We ran DFT (r2SCAN) on V(Ti)-mediated Ta(Ti) diffusion in TiSi₂ (Fddd, no. 70) (C54) and found that its three-dimensional migration energy is 4.96 eV and its highest saddle-point energy for solute jumps is 4.96 eV.
When an Ag-for-Hf substitution in monoclinic HfO₂ (P2₁/c, no. 14) is calculated with hybrid DFT (HSE06), the zero-phonon energy for electron capture at a centre of charge -2 is 2.87 eV, the reorganisation energy λ for electron capture by a centre of charge -2 is 1.28 eV, the average phonon energy ⟨ħω⟩ for electron trapping at a defect of charge -2 is 64 meV, the classical barrier for nonradiative electron capture in the -2 charge state is 0.50 eV, the luminescence band maximum for radiative capture of an electron by the defect with charge -2 is 1.60 eV and the emission bandwidth at room temperature for electron capture by a center of charge -2 is 0.73 eV.
We ran r2SCAN+U on the (10-11) surface of ilmenite-type MnGeO3 (R-3) (ending in O over Ge, from the bulk band edges) and found that its electron affinity χ is 4.4 eV.
When the (001) surface of SrPt₂Sb₂ (P4/nmm, no. 129) (terminated by Sr over Sb and, on the other side, terminated by Pt over 2 Sb) is calculated with DFT (r2SCAN), the surface energy averaged over both terminations is 0.96 J/m^2 and the isotropic part of the mean tensile surface stress is -0.6 N/m.
We ran r2SCAN with HSE06 band edges on Cd vacancy in CdGaPS (R3m) (remark: further charges may be stable) and found that its unpaired electron number in the q = +1 state is 1, its unpaired electron number in the q = -1 state is 1 and its unpaired electron number in the q = -2 state is 0.00.
When the (100) surface of Zn3(BO3)2 (P-1) (ending in half a plane of Zn2O4 over Zn) is calculated with DFT (r2SCAN), the filled surface-state level above E_v is 0.58 eV and the mean tensile surface stress (τ_11 + τ_22)/2 is -0.1 N/m.
When the (100) surface of Tl₆SCl₄ (P4/mnc, no. 128) (terminated by Tl (out of TlCl₂) over 2 Cl (out of TlCl₂) and Tl) is calculated with r2SCAN+rVV10, the Δz of surface Tl (positive away from the slab center) is -0.21 angstrom.
When K migration by the interstitial mechanism in HfSiO4 (I41/amd) (zircon-type, charge +1) is calculated with hybrid DFT (HSE06), the [0 0 1] migration barrier is 0.03 eV.
When the (0001) surface of MnTi₂S₆ (P3̄m1, no. 164) (terminated by S over Ti, S, S and Mn) is calculated with r2SCAN+rVV10, the E_cleav is 23.3 meV/Å^2 and the mean tensile surface stress (τ_11 + τ_22)/2 is 0.0 N/m.
When a vacancy on the O sublattice in ordered Mg₀.₈Zn₀.₂O (C2/m, no. 12) (site 4i at 0.4 0 0.1, in the growth that favours it most) is calculated with r2SCAN with HSE06 band edges (remark: further charges may be stable), the ΔE_f(q = +2) with the Fermi energy at the VBM is -2.84 eV, the ΔE_f(q = +1) with the Fermi energy at the VBM is -0.30 eV and the ΔE_f(q = 0) with the Fermi energy at the VBM is 2.76 eV.
When a N-for-S substitution in 1T-SnS₂ (in the growth that favours it most) is calculated with r2SCAN+rVV10 with HSE06 band edges, the ΔE_f(q = +2) with the Fermi energy at the VBM is 1.79 eV, the ΔE_f(q = 0) with the Fermi energy at the VBM is 3.20 eV and the ΔE_f(q = -1) with the Fermi energy at the VBM is 4.55 eV.
We ran r2SCAN+rVV10 on C₂H₈Li₂N₁₀O₃ (P1̄, no. 2) and found that its energy cost of exfoliation per unit area (ΔE_exf) is 33.4 meV/Å^2, its layer exfoliation energy (ΔE_exf) is 51 meV atom⁻¹, its E_exf (unrelaxed layer) is 42.7 meV/Å^2 and its ionisation energy I of the free-standing layer is 5.47 eV.